Simulation summary

| Crystal | Symmetry | Case | Functional | Remark | Result |
|---|---|---|---|---|---|
| magnesium boron nitride | P4/mmm | (001) plane strained biaxially by +3%, remaining dimensions unchanged | vdW-DF-cx | - | lowest optical phonon at the zone centre (negative if imaginary) 146.5 cm⁻¹ |
| BaMnP | P4/nmm | - | DFT-HSE06 | doubtful: it relaxed to a cell whose proportions differ from the given one's by over 8% | lowest optical phonon at the zone centre (negative if imaginary) 58.34 cm⁻¹ |
| LiIn3Sb2Te2 | P-4m2 | - | DFT-r2SCAN | - | lowest optical phonon at the zone centre (negative if imaginary) 34.62 cm⁻¹ |
| K<sub>2</sub>GeH<sub>6</sub> | Fm-3m | in the K<sub>2</sub>SiH<sub>6</sub> lattice | DFT-HSE06 | - | lowest optical phonon at the zone centre (negative if imaginary) 126.3 cm⁻¹ |
| SiSn | P6<sub>3</sub>mc | - | DFT-r2SCAN | - | lowest optical phonon at the zone centre (negative if imaginary) 46.66 cm⁻¹ |
| BiNbO4 | Cmc21 | - | DFT-r2SCAN | - | lowest optical phonon at the zone centre (negative if imaginary) -114.7 cm⁻¹; mean electronic relative permittivity 5.902; long-wavelength refractive index (mean over directions) 2.429 |
| Cd5PbSSe5 | R3 | - | DFT-PBEsol | - | lowest optical phonon at the zone centre (negative if imaginary) 24.55 cm⁻¹ |
| Hf<sub>2</sub>RuSi<sub>2</sub> | Immm | - | DFT-HSE06 | - | lowest optical phonon at the zone centre (negative if imaginary) 133.4 cm⁻¹ |
| Ta<sub>3</sub>W<sub>4</sub>Ru | Pmm2 | - | PET-OMAD-S (machine-learned potential) | - | lowest optical phonon at the zone centre (negative if imaginary) 96.04 cm⁻¹ |
| In<sub>4</sub>AlP<sub>4</sub>Sb | Imm2 | uniaxial strain ε = +1.5% along [010] | DFT-HSE06 | - | lowest optical phonon at the zone centre (negative if imaginary) 42.19 cm⁻¹ |
| CaYIr2Ga | Imm2 | +3% shear strain between [001] and [100] | DFT-r2SCAN | - | lowest optical phonon at the zone centre (negative if imaginary) 87.51 cm⁻¹ |
| ScAl<sub>4</sub>P<sub>5</sub> | I-4 | - | DFT-PBEsol | - | lowest optical phonon at the zone centre (negative if imaginary) 123.7 cm⁻¹; mean electronic relative permittivity 8.870; long-wavelength refractive index (mean over directions) 2.978 |
| Cd<sub>2</sub>HgZnSe<sub>4</sub> | Cm | +0.8% biaxial strain parallel to (001) | DFT-r2SCAN | - | lowest optical phonon at the zone centre (negative if imaginary) 24.68 cm⁻¹ |
| rhombohedral Au1 F6 Y1 | R$\bar{3}$, No. 148 | - | WC | doubtful: it relaxed to a cell whose proportions differ from the given one's by over 8% | lowest optical phonon at the zone centre (negative if imaginary) -60.83 cm⁻¹ |
| MgYAu<sub>2</sub>Cd<sub>2</sub> | P-3m1 | - | DFT-HSE06 | - | lowest optical phonon at the zone centre (negative if imaginary) 48.52 cm⁻¹ |
| LiHS | Ama2 | on the lattice of LiHSe | r2SCAN+D4 | - | lowest optical phonon at the zone centre (negative if imaginary) 125.6 cm⁻¹; mean electronic relative permittivity 2.777; long-wavelength refractive index (mean over directions) 1.667 |